DFT results

Rb2K2BeAs2 (R-3m), (11-20) surface, 11.4 Å film | DFT-r2SCAN | ionization potential 2.60 eV
YScInN3(010) slab (Pmmn), 11.8 Å film | LAK | ionization potential 4.01 eV
Sr2SnI6 (C2/m), freestanding sheet, 2 layers | DFT (LDA) | ionization potential 6.35 eV
K2CaBr4, (100) thin film, about 12 Å thick (on the ordered crystal's own axes), with Cl for the outermost Br | DFT-r2SCAN | ionization potential 6.28 eV
ordered GeSe0.5Te0.5(11-20) slab (R3m), 4.1 Å film | vdW-DF3-opt2 | ionization potential 5.08 eV
Na2TlAs (P21/m), (010) surface, 6.8 Å film | DFT-HSE06 | ionization potential 3.78 eV
Sn2PtS5Se (Cm), freestanding sheet, 1 layer | MS-B86bl (remark: doubtful) | ionization potential 6.20 eV
TiSn4S8Se2 (C2/m), freestanding sheet, 2 layers | r2SCAN+D3(BJ) | ionization potential 6.35 eV
BeHg5Te6(010) slab (Cm), 6.7 Å film | DFT (LDA) | ionization potential 5.26 eV
ordered Zr0.75Ti0.25S2 (R-3m), freestanding sheet, 1 layer | HSE06+D3 | ionization potential 6.89 eV
sodium monouranate (Na2UO4) (Pbam), (100) slab, 5.7 Å film | DFT-PBEsol | ionization potential 5.41 eV
WMo2S6 (Cm), freestanding sheet, 4 layers | r2SCAN+D3(BJ)+SOC (remark: doubtful) | ionization potential 5.50 eV
BaMgY2O5 (Immm), (100) surface, 3.8 Å film | vdW-DF-cx | ionization potential 4.07 eV
ordered RbCl0.2I0.8(010) slab (Immm), 10.8 Å film | WC | ionization potential 5.18 eV
BaAl2Te4 (P4/nbm), (101) surface, 5.2 Å film | DFT-HSE06 | ionization potential 5.60 eV
Sc3BC3 (P4/mmm), (110) surface, 4.7 Å film | DFT-HSE06 | ionization potential 3.77 eV
SrTcO3(100) slab (C2/m), 18.2 Å film | DFT-r2SCAN | ionization potential 3.60 eV
Cd2HgS3(11-20) slab (P3m1), 8.3 Å film | PBEsol+D3(BJ) | ionization potential 5.77 eV
BeZnS2(110) slab (I-42d), 3.6 Å film | DFT-PBEsol | ionization potential 6.55 eV
BiSF, O replacing S in a sheet, 8.33% O | DFT-r2SCAN (remark: doubtful) | ionization potential 7.28 eV
La2NSeF(010) slab (C2/m), 8.1 Å film | DFT-HSE06 | ionization potential 4.45 eV
TlCl (Fm-3m), (001) surface, 15.8 Å film | DFT (LDA) | ionization potential 5.69 eV
ordered Mg0.5Cd0.5S0.75Se0.25(010) slab (Cm), 4.1 Å film | DFT-HSE06 | ionization potential 6.90 eV
InSb3S6 (P21/m), freestanding sheet, 2 layers | HISS+SOC (remark: doubtful: the cells may differ in a second way, such as a distortion that only some of them made, so their differences needn't come from the stated change) | ionization potential 6.01 eV
Cu2MoSe4, W replacing Mo in a sheet, 1 in 4 | HSE12s | ionization potential 5.98 eV
LiBa2AlS4(100) slab (P21/m), 13.7 Å film | DFT-PBEsol | ionization potential 5.29 eV
Ba2HgPSb(010) slab (P21/m), 11.7 Å film | DFT-r2SCAN | ionization potential 3.77 eV
dilanthanum trisulfide (La2S3) (C2/m), (010) slab, 18.9 Å film | DFT-HSE06 | ionization potential 5.55 eV
ordered MgSe0.5Te0.5(110) slab (I-42d), 13.1 Å film | DFT-PBEsol | ionization potential 6.01 eV
rubidium hexaiodopalladate(IV) (Rb2PdI6) (Fm-3m), (111) slab, 19.1 Å film | HSEsol | ionization potential 6.08 eV
Zr2N2O(110) slab (C2/m), 11.7 Å film | DFT-PBEsol | ionization potential 4.93 eV
BaSnCuSe3 (P21/m), (010) surface, 8.3 Å film | DFT-HSE06 (remark: doubtful: this k-mesh is coarse for a metal) | ionization potential 4.43 eV